Calculated properties

At the r2SCAN meta-GGA level, monoclinic La5RuIr2 (Cm, monoclinic) shows a 400–700 nm absorption cross section per volume of a sphere in water in the small-particle limit of 15 μm²/μm³ and a 700–1350 nm absorption cross section per volume of a sphere in water in the small-particle limit of 5.4 μm²/μm³.
At the r2SCAN meta-GGA level, orthorhombic LaBiO3 (Pnma, orthorhombic) shows a pressure coefficient of the band gap dE_g/dP of 5.3 meV/GPa, a theoretical dE_g/d ln V of -0.48 eV, a theoretical dE_g^dir/d ln V of -0.83 eV and a bulk modulus of 91.6 GPa.
According to HSE06 hybrid DFT, orthorhombic NaBa3Gd3Si6O20 (Ama2, orthorhombic) has a theoretical minimum direct energy gap of 6.46 eV.
At the r2SCAN meta-GGA level, BaCaAu10 (Pmmm) shows a magnitude of CQ(Ca) of 2.88 MHz and a maximum calcium nuclear quadrupole resonance (NQR) frequency of 0.617 MHz.
At the r2SCAN meta-GGA level, cubic ZrPdAgAl (F-43m, cubic) shows a formation energy from the elements of -0.51 eV/atom.
According to r²SCAN+rVV10, NaCdInBr4 (P21/m) has a band center ε_4p − E_VBM of occupied Br states of -2.10 eV.
At the HSE06 hybrid DFT level, triclinic C12H12O3SeW (P-1, triclinic) shows a theoretical minimum direct energy gap of 2.96 eV, a theoretical SOC-corrected band gap of 2.92 eV and a theoretical spin-orbit-corrected direct band-gap energy of 2.95 eV.
According to r²SCAN+rVV10, triclinic C22H16N2O8 (P-1, triclinic) has an electron density-of-states effective mass of 5.6 m₀, a conduction-band effective DOS at 300 K of 3.3e+20 cm^-3, a spacing of the two lowest CBs of 0.91 eV, a mh* of 20 m₀, a valence band DOS mass of 15 m₀ and a valence band effective density of states Nv at 300 K of 1.4e+21 cm^-3.
At the r2SCAN meta-GGA level, trigonal LaPdPtGa (P-3m1, trigonal) shows an occupation n_5d per Pt atom of 8.9, an EF-referenced center of mass of the occupied Pt 5d partial DOS of -3.49 eV, an occupation n_4s per Ga atom of 1.2, an EF-referenced center of mass of the occupied Ga 4s partial DOS of -6.97 eV, an occupation n_4p per Ga atom of 2.1 and an EF-referenced center of mass of the occupied Ga 4p partial DOS of -3.18 eV.
At the HSE06 hybrid DFT level, triclinic Ni2CoSbO6 (P1, triclinic) shows a theoretical VBM–CBM gap of 2.30 eV.
According to r²SCAN+U, TlCuAsO4 (C2/c) has a formation energy relative to the convex hull of 0.0 meV per atom, a density of 6.00 g cm⁻³ and a formation energy with SOC of -1.205 eV/atom.
According to r2SCAN meta-GGA, cubic Sc6Sn2O (Fm-3m, cubic) (remark: metallic, and in good metals electrons carry most of the heat) has a Wiedemann–Franz estimate of the electron thermal conductivity in PBEsol at 300 K of 8.6 W m-1 K-1, a K/G of 1.85, a longitudinal sound velocity vL of 5.50 km/s, a transverse sound velocity of 3.08 km/s, a vm of 3.43 km/s, a T_Debye of 377 K and a minimal lattice thermal conductivity (k_min) of 0.88 W m-1 K-1.
According to r2SCAN meta-GGA, cubic Ba2IrAgZn6 (Fm-3m, cubic) has a mean atoms-in-molecules (AIM) basin volume for Ba of 28.7 Å³, a mean atoms-in-molecules (AIM) basin volume for Ir of 26.6 Å³, a mean atoms-in-molecules (AIM) basin volume for Ag of 23.6 Å³ and a mean atoms-in-molecules (AIM) basin volume for Zn of 21.7 Å³.
At the r²SCAN+rVV10 level, monoclinic C17H16HgO2S2 (P21, monoclinic) shows an electron density-of-states effective mass of 4.0 m₀, a conduction-band effective DOS at 300 K of 2e+20 cm^-3, a spacing of the two lowest CBs of 0.25 eV, a mh* of 18 m₀, a valence band DOS mass of 13 m₀ and a valence band effective density of states Nv at 300 K of 1.1e+21 cm^-3.
According to r2SCAN meta-GGA, orthorhombic HfCoAs (Pnma, orthorhombic) has an αs (opaque sample) of 47 %, a T_lum (film thickness 10 nm) of 23 %, a hyperbolic bandwidth of 0.00 eV and a mean ε2 over 800–2500 nm (interband only, no Drude term) of 32.
At the r²SCAN+rVV10 level, monoclinic Rb3Na2LiI6 (C2/m, monoclinic) shows a formation energy from the elements of -1.54 eV/atom.